DFT results

| formula | symmetry | case | functional | average volume per atom [A^3/atom] |
|---|---|---|---|---|
| La$_3$LuO$_6$ | P3m1, trigonal | at a pressure of 10 GPa | LDA | 13.8 |
| methane | C2/c, monoclinic | at a pressure of 2 GPa | rVV10 | 7.0 |
| Hg$_6$S$_2$TeSe$_3$ | P1, triclinic | - | PET-MAD-S 1.6 (machine-learned potential) | 29.4 |
| MgPtO3 | Cmcm | - | r²SCAN | 10.2 |
| ZrTaAs$_2$ | P$\bar{6}$m2, hexagonal | - | MS-PBEl | 19.0 |
| LaCuSnS$_3$ | P2$_1$/m, monoclinic | (001)-plane biaxial strain: -1% | CHGNet 0.3.0 (machine-learned potential) | 24.6 |
| Ag2GaScS4 | I-4 | - | r²SCAN | 22.8 |
| Ir3PtRh4 | R-3m | - | HSE06 | 13.9 |